Computed values

We ran PBEsol (partly with r2SCAN force constants) + T-matrix and Boltzmann transport on boron at the zinc position in ZnSe (zinc selenide) (defects of charge +1 at 1 × 10²⁰ cm⁻³, no scattering by free electrons or holes) (remark: the same calculation in r2SCAN missed its lab check on dopants that give free carriers; the defect's scattering is probably a little low) and found that its lattice thermal conductivity at 300 K (with only the defect's force-constant change) is 15.3 W/(m K). When the (010) 180° domain wall in orthorhombic Pca21 Hf0.5Zr0.5O2 (with the tetragonal pattern reversed and the polar layers in register, which is locally Pbca, cations ordered in planes that alternate along c, at +1% biaxial strain across the polar axis) is calculated with DFT (PBEsol) (remark: not checked against measurements), the wall energy is -4.9 mJ/m², the barrier for the whole wall to move one step (with oxygen staying in its cation tetrahedron) is 551.6 mJ/m² and the change in polarization across the wall (with oxygen staying in its cation tetrahedron) is 101.8 μC/cm². When vanadium in an interstitial position in Ge (germanium) (in the most stable geometry along its diffusion pathway) is calculated with DFT (r2SCAN) (remark: this method missed its lab check), the relaxation volume (charge +2, Fermi level at the valence band top) is 14.4 Å³ and the relaxation volume (charge +2, Fermi level at the conduction band bottom) is 29.3 Å³. When GaN in the wurtzite structure with 2.08% of its cations and 2.08% of its nitrogen atoms removed to form compensating vacancies (Ga47N47 periodic cell, no epitaxial constraint, relaxed lattice) is calculated with DFT (PBEsol) (remark: not checked against measurements; the gap is narrow, which makes responses unsure), the electromechanical coupling kt² is 1.4 %. We ran r2SCAN-D4//PBE0-D3(BJ) on the gas-phase reaction Ca(dmae)2 → Ca(dmae) + dmae (dmae: 2-dimethylaminoethoxo) (remark: not checked against measurements) and found that its bond dissociation enthalpy at 298 K is 413.8 kJ/mol. We ran PBEsol ΔSCF on r2SCAN+rVV10 geometries on a Cl atom (bonded to 3 Mo of the surface; one of 2 alike) of reacted Cl2 (split into 2 × Cl (on Mo)) on bare Mo(110) (coverage 0.89 per nm²) (remark: other products may be lower) and found that its core-level Cl 2p3/2 binding energy (from the Fermi level, calibrated to one measured line) is 199.49 eV. When an O atom (neighbours Ga at 1.84 Å (which has 4 O), Zn at 1.92 Å (4 O), In at 2.33 Å (4 O); 3.23 Å from the defect) at an O vacancy (charge +1; the missing O was bonded to 1 In, 1 Ga and 2 Zn; nearest metals In at 1.9 Å, Zn at 2.3 Å, Zn at 2.4 Å, Ga at 2.7 Å and Zn at 3.6 Å) in InGaZnO4 in a low-density amorphous state at 5.24 g/cm³ is calculated with LAK on r2SCAN geometries (remark: not checked against measurements; a learned potential made the glass; this form is never the stable one in HSE06), the isotropic ¹⁷O hyperfine coupling is -65.6 MHz, the principal ¹⁷O hyperfine value (smallest in size) is -53.7 MHz, the principal ¹⁷O hyperfine value (middle in size) is -54.0 MHz and the principal ¹⁷O hyperfine value (largest in size) is -89.1 MHz. We ran PBEsol ΔSCF on r2SCAN+rVV10 geometries on a Cl atom (in Cl3Ti; bonded to Ti, and to Ru of the surface; one of 2 alike) of the adsorbed product of the step TiCl4 → TiCl3* + Cl* on Ru(0001) slab with an ordered (2×2) overlayer of O adatoms in threefold hcp positions (¼ monolayer) (0.99 nm⁻² coverage) (remark: not checked against measurements; the product may have lower forms) and found that its core-level Cl 2p3/2 binding-energy shift (relative to Cl bonded to Ti in gaseous TiCl4, after adding the adsorbate-free surface's work function) is -2.46 eV. When an In atom (bonded to 6 O at 2.10 to 2.31 Å) in amorphous In-Ga-Zn oxide (In:Ga:Zn = 1:4:1) (defect-free, quenched sample 2) is calculated with r2SCAN with semicore states (remark: such values missed their lab check, which had only other elements; a learned potential made the glass; the sign means little, as η is near 1), the quadrupole coupling C_Q of ¹¹⁵In is 208 MHz. When the reaction O-H* + Ta(NMe2)5 → O-Ta(NMe2)4* + HNMe2 (Ta(NMe2)5 = pentakis(dimethylamido)tantalum) at a full inhibitor layer of acetic acid (bound by AcOH + OH* → C2H3O2* + H2O; 3.4 per nm²) on amorphous SiO2 with 4.1×10¹⁴ OH/cm² (surface cell area 1.45 nm²) is calculated with ωB97M-V//r2SCAN+rVV10 (remark: not checked against measurements; one patch of a glass that a learned potential made; the slab has a lower form), the transition-state energy (relative to the separated reactants) is 0.43 eV, the activation barrier (from the adsorbed state) is 1.33 eV, the shift of the transition-state energy by the inhibitor (inhibited less uninhibited surface, each at its best site) is 1.58 eV and the reaction energy (from the separated reactants to the separated products) is -0.35 eV. When an ordered monolayer of the phosphonic acid C4H11O3P (R-PO(OH)2 → RPO3H* + ½ H2, R = butyl) on unmodified tungsten (110) is calculated with optB88-vdW on rev-vdW-DF2 geometries (remark: not checked against measurements; a small difference, which magnifies errors), the reaction energy per added molecule (on going from 3.54 to 4.04 per nm², negative if favourable) is -3.3 eV and the reaction energy per added molecule (on going from 4.04 to 4.72 per nm², negative if favourable) is -4.1 eV. When a Zn atom (bonded to 4 O; 3.97 Å from the defect) at interstitial H (charge +1; as a hydroxyl; nearest metals Zn at 2.4 Å, Zn at 2.4 Å, In at 2.7 Å, In at 2.8 Å and In at 2.8 Å) in amorphous In-Ga-Zn-O (In:Ga:Zn = 2:1:3) is calculated with HSE06 on r2SCAN geometries (remark: such values missed their lab check; a learned potential made the glass), the quadrupole coupling C_Q of ⁶⁷Zn is -12.6 MHz. We ran RPBE on N2 at bare θ-TaN(0001) with Ta termination (molecular adsorption, coverage 1.12 nm⁻²) (remark: the same calculation in r2SCAN+rVV10 missed its lab check; the surface is metastable, as it has a lower form) and found that its adsorption energy (negative if bound) is -1.98 eV. We ran r2SCAN ΔSCF on r2SCAN+rVV10 geometries on an Al atom (in CH3AlCl; bonded to C and Cl, and to 2 N of the surface) of the adsorbed product of the step N-H* + AlMe2Cl → N-AlMeCl* + CH4 on (NH2 + H)/AlN(10-10) (one Al-NH2 bond per top Al, one N-H bond per top N) (1.08 nm⁻² coverage) (remark: its lab check passed, but had no case like this; the product may have lower forms) and found that its core-level Al 2p3/2 binding-energy shift (relative to the substrate's own line) is 0.59 eV, its initial-state part of the Al 2p3/2 shift (relative to the substrate's own line) is 0.26 eV and its final-state (screening) part of the Al 2p3/2 shift (relative to the substrate's own line) is 0.33 eV. When a C atom (bonded to 2 O and C, and to O of the surface) of intact adsorbed CF3COOH on bare alpha-Al2O3 (0001) (0.73 nm⁻² coverage) is calculated with HSE06 ΔSCF on r2SCAN+rVV10 geometries (remark: not checked against measurements; at best metastable, as a reacted form is lower; a bond of the surface opens), the core-level C 1s binding-energy shift (relative to C bonded to 2 O and C in gaseous CF3COOH) is -1.67 eV. When the capture of a free electron by vapor-phase ZrCl2(NH2) with dissociation to ZrCl2⁻ + NH2 is calculated with r2SCAN-D4//ωB97X-D3(BJ) (remark: not checked against measurements), the thermochemical threshold energy at 0 K is 3.09 eV.